DFT results

We ran DFT-r2SCAN on a F-for-O substitution neighboring interstitial H in orthorhombic HfO2 (hafnium dioxide) [Pca21, No. 29] and found that its metastable charge-state transition level (+/2+) referenced to the VBM is 4.45 eV, its metastable charge-state transition level (0/+) referenced to the VBM is 1.54 eV, its metastable charge-state transition level (-/0) referenced to the VBM is 4.75 eV and its metastable charge-state transition level (2-/-) referenced to the VBM is 4.29 eV.
We ran DFT-r2SCAN on C on O's site next to F on O's site in monoclinic ZrO2 [P21/c] and found that its metastable charge-state transition level (-/0) referenced to the VBM is 1.73 eV.